Within r2SCAN, an O atom (bonded to 2 In and 2 Zn; 3.13 Å from the defect) (the higher in coupling of 2 such) at an O vacancy holding one H (charge +1; as H on metal; the missing O was bonded to 1 In and 3 Zn; nearest metals Zn at 1.8 Å, Zn at 2.0 Å, In at 2.4 Å, Zn at 2.5 Å and Zn at 3.0 Å) in amorphous In-Zn oxide (In:Zn = 1:3) (remark: such values missed their lab check; a learned potential made the glass) is found to have a ¹⁷O C_Q of 1.50 MHz and a quadrupolar asymmetry parameter η$_Q$ of 0.53.
tetragonal (P42/nmc) ZrO2 with Nd on 6.25% of the cation sites and compensating vacancies on 1.56% of the O sites (clamped to the polar phase's (001) plane at -2% biaxial strain, in its own lowest orientation, one quasi-random Zr30Nd2O63 cell) was studied in r2SCAN (remark: not checked against measurements), where its shortest pseudocubic lattice parameter equals 4.994 Å, its median of the three pseudocubic lattice parameters equals 5.205 Å and its long-axis lattice parameter of the pseudocubic cell equals 5.242 Å.
Within transition-state theory on RPBE//r2SCAN+rVV10, the reaction Ge-O-H* + TiCl4 → Ge-O-TiCl3* + HCl (next cycle's ligand exchange; following O-H* + GeCl4 → O-GeCl3* + HCl and then O-GeCl3* + H2O → O-GeCl2(OH)* + HCl and then O-GeCl2(OH)* + H2O → O-GeCl(OH)2* + HCl and then O-GeCl(OH)2* + H2O → O-Ge(OH)3* + HCl; the grafted Ge is bonded to one O of the surface) on (101) face of α-cristobalite (SiO$_2$) bearing 4.9 single silanols (≡Si–OH) per square nanometre (in-plane supercell area of 1.63 nm²) (remark: r2SCAN+rVV10 missed its lab check on barriers) is found to have a decadic logarithm of the rate of passage over the barrier (s⁻¹ per empty site) starting from gas at 1 Torr and 100 °C of -9.9, a decadic logarithm of the rate of passage over the barrier (s⁻¹ per empty site) starting from gas at 1 Torr and 200 °C of -7.5, a decadic logarithm of the rate of passage over the barrier (s⁻¹ per empty site) starting from gas at 1 Torr and 300 °C of -5.8 and a decadic logarithm of the rate of passage over the barrier (s⁻¹ per empty site) starting from gas at 1 Torr and 400 °C of -4.7.
Within rev-vdW-DF2//r2SCAN+rVV10, the reaction Ga(dmae)2* + F* + Hdmae(g) → Ga(dmae)3* + HF(g) (dmae = 2-dimethylaminoethoxide) at a top Ga atom (originally bonded to 5 F) on fivefold-coordinated site on GaF$_3$(01$\bar{1}$2) (surface area of 2.01 nm² per cell) (remark: not checked against measurements; a state may be metastable) is found to have a ΔE$_{uptake}$ of the ligand of -0.12 eV.
A gain peak (mostly the C-H stretch of CH3 bonded to C) in the infrared difference spectrum (after less before, reacting groups only, field normal to the surface, 20 cm-1 line width) of the step Pt(MeCp)Me3 → Pt(MeCp)Me2* + Me* on bare Mo(110) surface (in-plane cell area of 1.1 nm²) was studied in r2SCAN+rVV10 (remark: not checked against measurements; other bonds also changed, which the equation doesn't show; the product may have lower forms), where its increase in I$_{IR}$ per cell, reported as one line of the same peak amplitude equals 2.7 km/mol.
A Pt atom (bonded to 1 H at 1.76 Å and 9 Pt at 2.73 to 2.86 Å; bonded to the added H; 2.0 Å into the electrode from the electrode's outer plane) at interstitial H (3.8 Å into the electrode from the electrode's outer plane) in a stack of monoclinic HfO$_2$(010) film contacted on both sides by Pt(111) was studied in r2SCAN ΔSCF (remark: atoms' shifts narrowly missed their lab check; one small model of the interface; a lower structure may be missing), where its E$_B$(Pt 4f, with defect) − E$_B$(Pt 4f, same atom without defect) equals 0.10 eV.
the aqueous conversion of [La(C2HO4)(H2O)7]²⁺ (capped square antiprismatic, singlet, ligand bound by 2 carboxyl O, protonated at carboxyl O) to [La(C2HO4)(H2O)6]²⁺ (dodecahedral, singlet, ligand bound by 2 carboxyl O, protonated at carboxyl O) (balanced by liquid water; ligand, in any protonation state: oxalate) was studied in LC-ωPBE-D3(BJ)/SMD//B3LYP-D4 with no outer waters (remark: not checked against measurements), where its standard Gibbs energy difference (products − reactants) at 25 °C equals -6.0 kJ/mol.
Within LAK ΔSCF on r2SCAN geometries, an O atom (neighbours Ga at 1.78 Å (which has 4 O), Ga at 1.85 Å (5 O), Ga at 2.03 Å (5 O)) in amorphous In-Ga-O with In:Ga = 1:5 (defect-free, melt-quenched sample 3) (remark: not checked against measurements; a learned potential made the glass) is found to have an O 1s core-level binding energy shift relative to the O average in the defect-free film of 0.20 eV.
Within LAK on r2SCAN geometries, a Ga atom (with a share of the trapped electrons; neighbours O at 1.92, 1.98 and 2.09 Å; nearest metal Zn at 2.47 Å; 3.84 Å from the defect) at interstitial H (charge -1; as a hydroxyl; nearest metals Ga at 2.5 Å, Zn at 2.6 Å, Ga at 2.7 Å, Zn at 2.8 Å and Ga at 3.0 Å) in amorphous Ga-Zn-O with Ga:Zn = 5:1 (remark: such values missed their lab check; a learned potential made the glass; metals trap two of the electrons) is found to have a ⁷¹Ga QCC (C_Q) of -35.1 MHz and a quadrupolar asymmetry parameter η$_Q$ of 0.64.
interstitial O near the interface of amorphous La2O3 on amorphous SiO2 (5.3 Å into the amorphous La2O3 from interface 1, bonded to 3 La + 1 O at charge +2, bonded to 4 La at charge -2, Fermi level at the VBM of amorphous La2O3, against O2 molecules) was studied in r2SCAN (remark: one site in one model; not checked against measurements), where its defect formation energy in charge state +2 equals -1.62 eV, its defect formation energy in charge state +1 equals -0.53 eV and its defect formation energy in charge state 0 equals -0.39 eV.
Within r2SCAN+rVV10 on rescaled rev-vdW-DF2 geometries, inward diffusion of O at the Si/Ti-terminated TiSi(210) surface (axes b < c < a, the most weakly bound atom of an adsorbed layer of 10.3 O atoms/nm² (10 per cell), with the others left on the surface, from its most stable site on the surface to that up to 2.15 Å deep) (remark: not checked against measurements) is found to have an overall barrier height excluding zero-point energy of 0.84 eV.
A recoiling W atom in WS2 (2H polytype, bonded to 6 S, 150-atom cell at 0 K, at r2SCAN+rVV10's lattice, kicked along [-1 0.52 0.48 0.11], 36° from pointing at a bonded neighbour, on a line that passes 0.9 Å from the W atom 3.0 Å ahead, one trajectory after a recoil of 35.7 eV) was studied in r2SCAN molecular dynamics, where its kinetic energy of the primary knock-on atom at 1056.52 fs equals 0.25 eV.
A Ga atom (neighbours O at 1.80, 1.83, 1.84 and 2.00 Å; nearest metal Ga at 2.77 Å; 2.45 Å from the defect) at an O vacancy (charge +2; the missing O was bonded to 1 In and 2 Ga; nearest metals In at 2.2 Å, Ga at 2.4 Å, Ga at 2.8 Å, In at 2.9 Å and In at 3.4 Å) in amorphous In-Ga-O with In:Ga = 1:1 was studied in r2SCAN (remark: not checked against measurements; a learned potential made the glass; includes a lasting rearrangement of the glass; without the cell's charged background, about 0.2 eV higher per unit of positive charge; with the core hole its sign may differ), where its initial-state ΔBE(Ga 1s) vs. the Ga mean in the defect-free film equals 0.43 eV and its Ga 1s binding energy shift without final-state effects, relative to the same atom in the absence of the defect equals 0.41 eV.
the reaction Ru(C2H5)Cp(CO)2* → Ru(C2H5)(CO)2* + (Cp)* on Ru(0001) precovered with 5.0 C2H5 per nm² (in-plane cell area 1.59 nm²) was studied in harmonic transition-state theory on RPBE//rev-vdW-DF2 (remark: the layer rearranges into a higher form than its reference, and a lower one may exist; the search may have missed a lower arrangement of the layer; only an estimate, as no saddle converged; may be too fast, as any rise to the separated fragments isn't counted), where its decadic logarithm of the reactive sticking coefficient at 300 °C in the absence of blocking by the layer equals -36.8.
The Co-Ti pair (Co on Cu's site and Ti on Cu's site) in Cu [Fm-3m] (108-site supercell, 4.39 Å apart, on lattice sites 4.37 Å apart, sharing 2 host neighbours) was studied in r2SCAN (remark: a lower filling of the d orbitals may be missing), where its local magnetic moment on Co equals 1.87 μB and its local magnetic moment on Ti equals 0.00 μB.
Within PBEsol on r2SCAN geometries, platinum interstitial in amorphous Ru$_{72}$B$_{28}$ (initially placed in the largest voids and relaxed, averaged over sites) (remark: not checked against measurements; a learned potential made the glass; other atoms move most in some hops) is found to have a solution energy at the saddle point of the lowest-barrier hop, relative to bulk Pt of 2.74 eV.
Within ωB97M-V/SMD//B3LYP-D4 with no outer waters, [Ir(C$_2$H$_3$N$_3$)(H$_2$O)$_5$]³⁺(aq) (octahedral, singlet, ligand bound by 1 ring N, protonated at ring N; ligand, in any protonation state: 1,2,4-triazole) is found to have an Ir–N(ring) WBI of 0.53, a minimum iridium–water Wiberg bond index of 0.32 and a highest Wiberg bond index (WBI) between Ir and a coordinated water molecule of 0.40.
the elementary step *Ir(CH$_2$CHCH$_2$)(CO)$_3$ + *H → *Ir(CO)$_3$ + *CH$_3$CHCH$_2$ on the Si-terminated (011) surface of IrSi (b < a < c setting) was studied in harmonic transition-state theory on rev-vdW-DF2 (remark: this method missed its lab check on barriers; a lower path, on which other bonds change too, may exist; a much lower path may exist), where its lg(k$_f$/s⁻¹) at 200 °C, site-normalised, unit coverages equals 1.4, its lg(k$_f$/s⁻¹) at 300 °C, site-normalised, unit coverages equals 3.8, its lg(k$_f$/s⁻¹) at 400 °C, site-normalised, unit coverages equals 5.6 and its log10 of the reverse rate coefficient in s⁻¹ per surface site at 300 °C, for unit coverages of the reacting species equals -3.6.
Within HSE06, interstitial O near the interface of SiO2 on the polar faces of 4H-SiC (model 3) (5.6 Å into the 4H-SiC from interface 1, the Si face, (0001), of 4H-SiC against SiO2, bonded to 1 C + 2 Si at charge +2, bonded to 4 Si at charge -2) (remark: one site in one model; one charge is only metastable; its depth differs with its charge; this method missed its lab check) is found to have a (+2/+1) charge transition level above the VBM of 4H-SiC of -0.25 eV, a depth of the +2/+1 charge transition level below the conduction band edge of 4H-SiC of 3.38 eV, an E(+2/+1) − E$_V$, with E$_V$ of amorphous SiO$_2$ of 2.19 eV and a CTL (+2/+1) depth below the a-SiO$_2$ CBM of 5.28 eV.
Nb [Im-3m] (in shear on (110) along [1-10], other stresses relaxed) was studied in PBEsol (remark: not checked against measurements; in r2SCAN an instability sets in before the peak), where its γ$_{eng}$ at τ$_{peak}$ equals 20 %.
Reacted WOCl4 (split into Cl2OW (on Co and Si), Cl (on Si) and Cl (on Co and Si)) on CoSi$_2$(111) (bare, Si-Co-Si termination) (adsorbate coverage of 0.91 per nm²) was studied in r2SCAN on r2SCAN+rVV10 geometries (remark: other products may be lower), where its Φ (with adsorbate) equals 5.41 eV.
Interstitial phosphorus diffusion in cubic Mo$_3$Al [Pm$\bar{3}$n, No. 223] was studied in r2SCAN+rVV10 on rescaled r2SCAN geometries (remark: not checked against measurements), where its E$_m$ (3D diffusion, without ZPE) equals 0.24 eV and its ZPE-corrected 3D migration barrier (ZPE from r2SCAN) equals 0.22 eV.
a gallium dangling bond back-bonded to three nitrogen atoms near the interface of SiO$_2$ on polar Al$_{0.25}$Ga$_{0.75}$N faces (0.6 Å into the Al0.25Ga0.75N from interface 1, the metal face, (0001), of Al0.25Ga0.75N against SiO2, total charge 0, reaction: Ga-H + H′2 → Ga-H′ + HH′) was studied in HSE06 (remark: one path at one site in one model; not checked against measurements), where its ΔE = E$_{final}$ − E$_{initial}$ equals 0.00 eV.
the reaction C2H4* → 2 CH2* on Al/Cu-terminated θ-CuAl2(101) was studied in optB88-vdW//rev-vdW-DF2 (remark: not checked against measurements), where its ΔE$_{rxn}$ (species adsorbed separately) equals 0.36 eV.
Within ωB97X-D3(BJ), gaseous W((CH3)3CNH)((CH3)3CN)(N(CH3)2)2(OH) is found to have a dipole moment of 2.30 D.
A gallium substitutional on aluminum next to an oxygen vacancy defect in alpha-Al$_2$O$_3$ (charge -1, spin 1/2, about C1 symmetry, nucleus: Al with 5 O at 1.79 to 2.09 Å, 2.51 Å from the atom with the most spin) was studied in DD-PBE0 on HSE06 geometries, where its ∫(ρ↑ − ρ↓) dV over the atom's Voronoi cell equals 0.140 electrons.
Within r2SCAN+rVV10, the ligand transfer Cl* + HI → I* + HCl, which hands I to a top Hf atom (originally bonded to 4 O and 3 Cl) on chlorinated monoclinic HfO$_2$($\bar{1}$11) surface at a Cl coverage of 9.2 nm⁻² (surface area of 1.31 nm² per cell) (remark: this method missed its lab check on barriers; a far lower form of the product probably exists; a lower path may exist; includes the strain of a crowded layer; the saddle may be that of another motion) is found to have a reverse activation energy from the adsorbed products of 0.32 eV.
adsorbed O$_3$ on Rh(100) was studied in rev-vdW-DF2 (remark: this method missed its lab check on binding energies; a stray imaginary mode, so a lower structure may lie near; some starts fell apart, so it may be short-lived), where its harmonic Gibbs free energy of adsorption at 10 Pa and 200 °C equals -1.92 eV, its harmonic Gibbs free energy of adsorption at 10 Pa and 300 °C equals -1.69 eV and its harmonic Gibbs free energy of adsorption at 10 Pa and 400 °C equals -1.45 eV.
Within RPBE//rev-vdW-DF2, the reaction hfac* + N2H4* → Hhfac* + NH2NH* on Ir(100) (Hhfac: hexafluoroacetylacetone (enol), hfac: hexafluoroacetylacetonate) (remark: not checked against measurements) is found to have a ΔE$_{rxn}$ (species adsorbed separately) of -0.07 eV.
Within r2SCAN with HSE06 band edges, a tantalum substitutional on silicon in orthorhombic Si$_2$CN$_4$ [Aea2, No. 41] (μ_Ta − μ_Ta(elemental) = -3.38 eV, μ_Si − μ_Si(elemental) = -2.98 eV) (remark: the host itself is unstable; the chemical potentials are unsure; an unsure finite-size correction; not checked against measurements) is found to have a ΔE$_f$(q = -3) with the Fermi energy at the VBM of 17.32 eV.
Within r2SCAN-D4/SMD//B3LYP-D4, aqueous Si–N hydrolysis of the SiF$_3$-NHSiH$_3$ cluster model of SiN_x with water as the attacking species (associative route in pure H₂O, 6 explicit waters in addition to the reactants) (remark: this method missed its lab check; in ωB97M-V/SMD it lies below a neighboring minimum, so is no barrier from that side; the vibrations don't confirm a saddle) is found to have a Gibbs energy of activation for TS1 measured from the separated reactants (Si-O formation and H transfer, 25 °C) of 24.2 kJ/mol.
Within r2SCAN with semicore states, an O atom (bonded to 2 Ga and 1 Zn at 1.87 to 1.94 Å) in amorphous Ga-Zn-O with Ga:Zn = 1:1 (defect-free, melt-quenched sample 7) (remark: such values missed their lab check; a learned potential made the glass) is found to have a ¹⁷O C_Q of -3.50 MHz.